| Compound | System | Method | Remark | Result |
|---|---|---|---|---|
| a-InGaZnO$_{4}$ obtained at a quenching rate of 3 K ps⁻¹ | O atom (neighbours Ga at 1.81 Å (which has 4 O), Zn at 1.97 Å (5 O), In at 2.05 Å (4 O); 3.57 Å from the defect) at an O vacancy holding one H (charge 0; as H on metal; the missing O was bonded to 2 In, 1 Ga and 1 Zn; nearest metals In at 1.6 Å, Ga at 2.3 Å, Zn at 2.3 Å, In at 2.4 Å and Ga at 3.4 Å) | LAK on r2SCAN geometries | a learned potential made the glass; it may ionize in a larger cell; this form is never the stable one in HSE06 | s-orbital spin population in the atom's PAW sphere 0.006 electrons; l = 1 projected spin population in the atom's PAW augmentation sphere 0.061 electrons |
| a-In–Ga–Zn–O with cation ratio In:Ga:Zn = 1:1:2 | Zn atom (neighbours O at 1.92, 1.97, 2.05 and 2.05 Å; H at 1.70 Å; nearest metal In at 2.91 Å; 1.7 Å from the defect) at interstitial H (charge 0; as H on metal; nearest metals Zn at 1.7 Å, Ga at 2.0 Å, Zn at 2.3 Å, Ga at 2.5 Å and Ga at 3.4 Å) | r2SCAN | a learned potential made the glass; the structure isn't a minimum in HSE06; this form is never the stable one in HSE06 | s-orbital spin population in the atom's PAW sphere -0.010 electrons; l = 1 projected spin population in the atom's PAW augmentation sphere -0.004 electrons; d contribution to the atomic spin moment inside the PAW sphere 0.082 electrons |
| a-In–Ga–Zn–O with cation ratio In:Ga:Zn = 2:3:1 | Ga atom (neighbours O at 1.84, 1.85 and 1.96 Å; nearest metal Ga at 2.88 Å; 1.8 Å from the defect) with the most spin in its sphere at an O vacancy (charge +1; the missing O was bonded to 1 In and 2 Ga; nearest metals Ga at 1.8 Å, In at 2.3 Å, Ga at 2.6 Å, Ga at 3.4 Å and Ga at 3.8 Å) | HSE06 on r2SCAN geometries | a learned potential made the glass; this form is never the stable one in HSE06 | s-orbital spin population in the atom's PAW sphere 0.130 electrons; l = 1 projected spin population in the atom's PAW augmentation sphere 0.101 electrons; d contribution to the atomic spin moment inside the PAW sphere 0.007 electrons |
| a-In–Ga–Zn–O with cation ratio In:Ga:Zn = 1:3:2 | O atom (neighbours Ga at 1.91 Å (which has 4 O), Zn at 2.00 Å (4 O), In at 2.16 Å (4 O), Zn at 2.22 Å (4 O); 3.09 Å from the defect) at an O vacancy holding one H (charge 0; as H on metal; the missing O was bonded to 2 In and 1 Ga; nearest metals In at 1.7 Å, In at 2.0 Å, Ga at 2.2 Å, Zn at 3.4 Å and Zn at 3.5 Å) | LAK on r2SCAN geometries | a learned potential made the glass; this form is never the stable one in HSE06 | s-orbital spin population in the atom's PAW sphere 0.005 electrons; l = 1 projected spin population in the atom's PAW augmentation sphere 0.031 electrons |
| non-crystalline In-Zn oxide of metal composition In:Zn = 2:1 | O atom (neighbours Zn at 1.98 Å (which has 5 O), Zn at 2.02 Å (4 O), In at 2.14 Å (5 O); 2.31 Å from the defect) at interstitial H (charge 0; as H on metal; nearest metals Zn at 1.7 Å, Zn at 2.4 Å, In at 2.8 Å, In at 3.1 Å and Zn at 3.2 Å) | r2SCAN | a learned potential made the glass; the structure isn't a minimum in HSE06; this form is never the stable one in HSE06 | s-orbital spin population in the atom's PAW sphere 0.007 electrons; l = 1 projected spin population in the atom's PAW augmentation sphere 0.142 electrons |
| amorphous In-Ga oxide (In:Ga = 1:2) | O atom (neighbours Ga at 1.83 Å (which has 4 O), Ga at 1.90 Å (3 O), Ga at 1.94 Å (5 O); 2.32 Å from the defect) at an O vacancy holding two H (charge +1; as H2; the missing O was bonded to 4 Ga; nearest metals Ga at 1.9 Å, Ga at 2.2 Å, Ga at 2.3 Å, Ga at 2.3 Å and Ga at 3.3 Å) | HSE06 on r2SCAN geometries | a learned potential made the glass; this form is never the stable one in HSE06 | s-orbital spin population in the atom's PAW sphere 0.004 electrons; l = 1 projected spin population in the atom's PAW augmentation sphere 0.051 electrons |
| amorphous Ga-Zn oxide (Ga:Zn = 5:1) | Zn atom (neighbours O at 1.96, 1.97, 1.98 and 2.06 Å; H at 1.85 Å; nearest metal Ga at 2.96 Å; 1.85 Å from the defect) at an O vacancy holding one H (charge 0; as H on metal; the missing O was bonded to 2 Ga and 1 Zn; nearest metals Ga at 1.6 Å, Ga at 1.8 Å, Zn at 2.2 Å, Ga at 2.9 Å and Ga at 3.1 Å) | LAK on r2SCAN geometries | a learned potential made the glass; it may ionize in a larger cell; this form is never the stable one in HSE06 | s-orbital spin population in the atom's PAW sphere 0.006 electrons; l = 1 projected spin population in the atom's PAW augmentation sphere 0.007 electrons; d contribution to the atomic spin moment inside the PAW sphere 0.007 electrons |
| a-In–Ga–Zn–O with cation ratio In:Ga:Zn = 2:1:1 | H atom (neighbours Ga at 1.74 Å (which has 4 O), In at 1.89 Å (4 O); nearest O at 2.45 and 2.48 Å; H at 2.11 Å) at an O vacancy holding two H (charge +1; as two H on metals; the missing O was bonded to 1 In, 1 Ga and 2 Zn; nearest metals In at 1.8 Å, Zn at 2.2 Å, Zn at 2.2 Å, Ga at 2.3 Å and Zn at 3.5 Å) | r2SCAN | a learned potential made the glass; the structure isn't a minimum in HSE06; this form is never the stable one in HSE06 | s-orbital spin population in the atom's PAW sphere 0.100 electrons |